Simulation summary

* transition structure for formation of TiH$_2$F$_2$ and SiH$_3$F via gas-phase ligand exchange of TiHF$_3$ with SiH$_4$, along the singlet reaction coordinate: ωB97X-D3(BJ) forming Si–F bond length 1.83 Å, Mayer bond index for the forming Si-F bond 0.57
* the gas-phase ligand exchange SiHF3 + AlH3 → SiH2F2 + AlH2F: ωB97X-D3(BJ) R_Si–F (reacting bond in reactant 1) 1.58 Å, MBO(Si–F) for the reacting bond in the first reactant 1.16, first reactant's Hirshfeld charge on silicon 0.61 e, internuclear distance of the reacting Al–H bond in the second reactant 1.59 Å, second-reactant Mayer bond order for the Al–H bond that undergoes reaction 0.95, Hirshfeld partial charge on the Al atom of the second reactant 0.49 e
* second transition state in the aqueous cleavage of the Si-F bond of Si(SiH3)3-F (a cluster model of silicon after a halogen's etch) by acid hydrolysis with H3O⁺, 4 further explicit waters, etchant at 1 mol/L, associative path; at this point: Si-F breaks and H transfer: B3LYP-D4/C-PCM Si–F distance to the leaving group 2.333 Å, abs(ν$_{imag}$) 137 cm⁻¹
* transition structure for formation of InHF$_2$ and SiHCl$_2$F via gas-phase ligand exchange of InF$_3$ with SiH$_2$Cl$_2$, along the singlet reaction coordinate: ωB97X-D3(BJ) forming Si–F bond length 2.02 Å, Mayer bond index for the forming Si-F bond 0.43
* the transition state of the gas-phase ligand exchange SiF4 + SiCl(CH3)3 → SiClF3 + SiF(CH3)3, singlet path: ωB97X-D3(BJ) Si-F distance (breaking bond) 1.79 Å, Mayer bond order (MBO) of the Si–F bond being broken 0.69, Si-Cl distance (breaking bond) 2.48 Å, Mayer bond order (MBO) of the Si–Cl bond being broken 0.48, forming Si–Cl bond length 2.16 Å, Mayer bond index for the forming Si-Cl bond 0.85